trigonal Nb2SSe3 (P3m1, #156), neutral Nb vacancy (next to 6 Se), 24-atom simulation cell by r²SCAN+D3(BJ) → electronic DOS in a window of about ±0.4 eV centered on the Fermi energy 0.539 states/eV per atom
orthorhombic NiGaS2Br2 (Pmm2, #25) by rVV10 → electronic DOS in a window of about ±0.4 eV centered on the Fermi energy 0.431 states/eV per atom, maximum site-projected spin moment 0.000 μB
rock salt TiN, neutral native N interstitial, 32-atom simulation cell by DFT (PBEsol) → electronic DOS in a window of about ±0.4 eV centered on the Fermi energy 0.381 states/eV per atom
PtNi3Si4 (P4mm), Co substituting for Ni (site 2 of 3), 16.7% Co by SCAN → electronic DOS in a window of about ±0.4 eV centered on the Fermi energy 0.205 states/eV per atom
SrPd2As2 (I4/mmm) by DFT (PBEsol) → electronic DOS in a window of about ±0.4 eV centered on the Fermi energy 0.429 states/eV per atom
B20 NiSi (P213, #198) by DFT (PBE) → electronic DOS in a window of about ±0.4 eV centered on the Fermi energy 0.374 states/eV per atom
CoNi3Si8 (Cmmm), neutral Si interstitial, 24-atom cell by DFT (PBE) → electronic DOS in a window of about ±0.4 eV centered on the Fermi energy 0.292 states/eV per atom
monoclinic TiNbMoSi6 (P2, #3), neutral Mo vacancy, 36-atom simulation cell by r2SCAN meta-GGA → electronic DOS in a window of about ±0.4 eV centered on the Fermi energy 0.301 states/eV per atom
tetragonal HfZrGe2S2 (P4mm, #99), Si atom occupying a Ge lattice site, doped with 25% silicon by r2SCAN meta-GGA (remark: doubtful) → electronic DOS in a window of about ±0.4 eV centered on the Fermi energy 0.191 states/eV per atom
anti-NiAs-type NbN by DFT (PBE) → electronic DOS in a window of about ±0.4 eV centered on the Fermi energy 0.211 states/eV per atom
NbS (P-3m1) by DFT (PBEsol) → electronic DOS in a window of about ±0.4 eV centered on the Fermi energy 0.607 states/eV per atom
tetragonal RuCuAl4 (P4/mmm, #123) by vdW-DF → electronic DOS in a window of about ±0.4 eV centered on the Fermi energy 0.371 states/eV per atom
CuPt-type Ga2AsSb by r2SCAN meta-GGA → electronic DOS in a window of about ±0.4 eV centered on the Fermi energy 0.023 states/eV per atom
trigonal SnSiGe2 (P3m1, #156) by SCAN → electronic DOS in a window of about ±0.4 eV centered on the Fermi energy 0.057 states/eV per atom
IrCoGeSi (P21), neutral Ge-on-Si antisite, 32-atom cell by DFT (PBEsol) → electronic DOS in a window of about ±0.4 eV centered on the Fermi energy 0.444 states/eV per atom
hexagonal NbSiC2 (P63mc, #186) by DFT (PBE) → electronic DOS in a window of about ±0.4 eV centered on the Fermi energy 0.406 states/eV per atom